Calculated properties

rhombohedral Zr2VCu3 (space group R-3m, No. 166) was studied in DFT-PBEsol, where its c13 equals 90.71 GPa, its c33 equals 251.4 GPa, its c44 equals 60.11 GPa, its highest zone-center phonon frequency of the computed cell equals 297.4 cm^-1, its highest spin magnetic moment among all atomic sites equals 0.880 Bohr magnetons and its Hill-averaged Poisson ratio equals 0.327.
MgPbBr4 (space group P2/m) was studied in MACE-MPA-0+D3(BJ) (machine-learned potential), where its compression modulus equals 16 GPa.
Within DFT-PBEsol, a Sn-for-In substitution (SnIn) (site 1 of 2) in tetragonal Au12CuIn3 (space group P4/mmm, No. 123) (on 1 of 6 sublattice sites) is found to have a substitution energy E_sub of 0.4 eV.
A sheet of TaSiTe (space group P4/nmm) (3 layers) was studied in DFT (LDA), where its N(E) within ~0.2 eV of E_F equals 0.432 states/eV per atom.
A Sb-for-Te substitution (SbTe) (site 4 of 5) in trigonal Pt5S2Se3Te5 (space group P3m1, No. 156) (on 1 of 15 sublattice sites) was studied in optB88-vdW (remark: doubtful: it includes the strain energy of another functional's geometry), where its substitution energy E_sub equals 0.2 eV.
Within optPBE-vdW, tetragonal CsNiC2N2Br (space group I4/mmm, No. 139) is found to have an E_f of -0.5 eV/atom.
monoclinic PdSnTeSe3 (space group P2_1, No. 4) was studied in DFT-PBEsol (remark: doubtful: the cell and its end members may not have kept one structure), where its mixing energy relative to PdSnSe4 and PdSnTe4 in the P21/c structure equals -3.240 meV atom⁻¹.
Within DFT-HSE06, orthorhombic CaBi2O4 (space group Fdd2, No. 43) (remark: doubtful: it includes the strain energy of another functional's geometry) is found to have an E_f of -1.5 eV/atom.